Simulation summary

compound  symmetry  case  theory  remark  result
Ca2Pb  #62  self-trapped electron  r²SCAN  no self-trapped carrier was found  trapping energy 0.00 eV
Ba3P2Se8  P21/c  self-trapped hole  r2SCAN+rVV10  no self-trapped carrier was found  trapping energy 0.00 eV
K6Si2O7  #14  self-trapped hole  r²SCAN  -  trapping energy 0.83 eV; level position above the VBM 2.04 eV; distortion energy E_dist 1.21 eV
Ca4SiN4  P21/c  self-trapped hole  r²SCAN  -  trapping energy 0.31 eV; level position above the VBM 0.90 eV; distortion energy E_dist 0.59 eV
SrWO4  P4/nbm  self-trapped electron  r²SCAN  -  trapping energy 0.61 eV; energy level below the conduction band minimum 1.66 eV; distortion energy E_dist 1.05 eV; activation energy for hopping 0.35 eV
Ag2CdSiSe2S2  #5  self-trapped electron  r²SCAN  no self-trapped carrier was found  trapping energy 0.00 eV
rock-salt SrO  Fm-3m  self-trapped hole  r²SCAN  -  trapping energy 0.36 eV; level position above the VBM 1.32 eV; distortion energy E_dist 0.96 eV
BiZn2VO6  #2  self-trapped hole  r²SCAN  -  trapping energy 0.45 eV; level position above the VBM 1.29 eV; distortion energy E_dist 0.84 eV; activation energy for hopping 0.26 eV